Computed values

[HSE06-D3(BJ)//r2SCAN+rVV10] (100) facet of HfF₄, reaction Hf* + 4 F* + en(g) → Hf vacancy + HfF4(en)(g) (en = ethylenediamine) at a top Hf atom (originally bonded to 6 F), 1.52 nm² cell (remark: not checked against measurements): overall reaction energy, normalized per atom removed = 1.35 eV
[r²SCAN] ZnO (zinc oxide), Ga_Zn-Na_Zn complex, charge 0, C1 symmetry, local vibrational mode: the 3rd highest of 3 found about its light atoms, mostly of atoms other than the defect's Na (remark: its lab check passed, but had no case like this; the defect has a further local mode, which wasn't calculated; may lie within the host's longitudinal optical band): harmonic wavenumber ν̃ = 596 cm⁻¹
[ωB97X-D3(BJ)] gaseous TiH2I2: net dipole moment = 0.07 D
[r²SCAN] amorphous In-Ga oxide (In:Ga = 2:1), Ga atom (bonded to 5 O; 3.78 Å from the defect) at interstitial H (charge +1; as a hydroxyl; nearest metals Ga at 2.4 Å, In at 2.6 Å, Ga at 2.7 Å, In at 2.7 Å and Ga at 2.8 Å) (remark: such values missed their lab check; a learned potential made the glass): ⁷¹Ga NMR quadrupolar coupling parameter C_Q = 8.1 MHz, electric field gradient asymmetry parameter = 0.83
[r2SCAN+rVV10] non-crystalline Si₃N₄ with surface concentrations [NH₂] = 4.3 nm⁻² and [NH] = 4.3 nm⁻², etch step (*N)2(*NH)Si(NH2) + HF(g) + NH3(g) → (*N)(*NH)SiF(NH2) + *NH + NH3(g) (HF breaking the Si-N back bond (to *N), with NH3 as the proton's relay), at the Si that starts bonded to N at 1.71, N at 1.71, N at 1.81 and N at 1.85 Å, whose 1.81 Å bond breaks, 1.16 nm² cell (remark: not checked against measurements; a better way to the gas may need less; its edge-sharing tetrahedra may be unusually reactive; one patch of a glass that a learned potential made; one site of one small amorphous model; the surface is metastable, as it has a lower form): desorption energy E_des of the volatile product = 0.57 eV
[r²SCAN] amorphous mixed oxide of indium, gallium and zinc in the atomic proportions 5:1:3, Zn atom (bonded to 4 O; 4.00 Å from the defect) at an O vacancy holding one H (charge +1; as H on metal; the missing O was bonded to 3 In and 1 Zn; nearest metals Zn at 1.9 Å, In at 2.1 Å, In at 2.2 Å, In at 2.8 Å and Zn at 3.0 Å) (remark: such values missed their lab check; a learned potential made the glass): electric quadrupole interaction constant C_Q(⁶⁷Zn) = 32.6 MHz, electric field gradient asymmetry parameter = 0.20
[r²SCAN] TiTaN₂ in I4₁/amd, No. 141, Siᵢ center, an ordered alloy (remark: not checked against measurements; it pushes an atom of N off its site): dissolution energy of Si, referenced to bulk Si = 7.92 eV
[r2SCAN+rVV10//rev-vdW-DF2] decomposition of surface-bound IrCl₃ to surface-bound IrCl₂ and Cl on Si-terminated IrSi(011) (b < a < c) bearing an H precoverage of 12.7 per nm², 1.57 nm² cell (remark: the same calculation in rev-vdW-DF2 missed its lab check on clean surfaces' barriers; the barrier may be too high, as the path starts above the reactants' lowest state; no saddle, and the path may rise further): peak energy of the proposed reaction pathway with respect to the gaseous reactant = -3.29 eV
[rev-vdW-DF2] CH4 adsorbed on Al-terminated Ni2Al3(10-11) (remark: this method missed its lab check on binding energies): free energy of adsorption with harmonic vibrational contributions at 200 °C and 10 Pa = 0.65 eV, free energy of adsorption with harmonic vibrational contributions at 300 °C and 10 Pa = 0.79 eV, free energy of adsorption with harmonic vibrational contributions at 400 °C and 10 Pa = 0.94 eV
[LAK on r2SCAN geometries] amorphous indium-gallium oxide (1:2 In:Ga), O atom (bonded to 1 In and 2 Ga; 3.00 Å from the defect) at interstitial H (charge -1; as H on metal; nearest metals Ga at 1.6 Å, Ga at 2.2 Å, Ga at 2.6 Å, In at 2.8 Å and Ga at 3.1 Å) (remark: such values missed their lab check; a learned potential made the glass; usually not the lowest form at this charge): nuclear quadrupole coupling constant C_Q of ¹⁷O = 5.10 MHz
[HSE] Si (silicon), Au_Si-Bi_Si complex, charge -1, spin 1/2, about C1 symmetry, nucleus: Si with 3 Si at 2.32 to 2.36 Å and 1 Au at 2.37 Å, 3.91 Å from the atom with the most spin (remark: the isotropic part lacks core polarization): isotropic hyperfine interaction with the ²⁹Si nucleus = -84.1 MHz, A_dip(²⁹Si) (A∥ = A_iso + 2A_dip) = -21.0 MHz
[RPBE on r2SCAN geometries] Si substituted at the Ta position in non-crystalline Ta₅₀C₂₅N₂₅, mean over sites (remark: not checked against measurements; a learned potential made the glass; only 2 sites gave a value; sites were chosen for an easy hop of the host's atom): defect-pair binding energy with a neighbouring V_Ta (positive: attractive, negative: repulsive) = 0.23 eV, difference in vacancy-mediated diffusion activation energy from Ta self-diffusion, taken as barrier difference less vacancy binding energy = -1.15 eV
[HSE] monoclinic ZrO2 in P21/c, Pd on Zr's site, net spin 1 μB at charge -1 and 0 μB at charge -2, in a metastable form at charge -2 (remark: a lower electronic state was found; such energies were too low in their lab check): vertical emission energy for recombination of a conduction band electron with the defect in charge state -1 = 1.08 eV, vertical photoionisation energy for electron release from charge state -2 = 3.17 eV
[LAK on r2SCAN geometries] amorphous gallium-zinc oxide (1:1 Ga:Zn), O atom (bonded to 2 Ga and 2 Zn; 3.80 Å from the defect) at an O vacancy (charge +2; the missing O was bonded to 1 Ga and 2 Zn; nearest metals Zn at 1.9 Å, Ga at 2.4 Å, Zn at 2.4 Å, Ga at 2.7 Å and Zn at 2.8 Å) (remark: such values missed their lab check; a learned potential made the glass): nuclear quadrupole coupling constant C_Q of ¹⁷O = -1.54 MHz
[PBEsol + non-self-consistent spin-orbit coupling on rescaled r2SCAN geometries] AuAl₂ (purple plague) in Fm3̄m, No. 225, freestanding 0.69-nm-thick (111)-oriented thin film, 6 atomic layers, both faces Al-terminated and cut 0.87 Å above the next Au layer, 300 K, current along [10-1] (remark: not checked against measurements): width-normalized ballistic conductance = 7.23 G₀/nm, ballistic conductance per unit cross-sectional area = 0.808 ×10¹⁵ S/m², ratio of ballistic conductance per cross-sectional area to that of the bulk = 1.21, electrical conductivity normalized to the bulk value for the same constant relaxation time = 0.794
[PBE0-D3(BJ)//ωB97X-D3(BJ)] the gas-phase protolysis Mo(OH)2Cl2 + H2O → Mo(OH)3Cl + HCl (remark: the same calculation in ωB97M-V missed its lab check on transition metals' reaction enthalpies): ΔrH(298 K) = 30.8 kJ mol⁻¹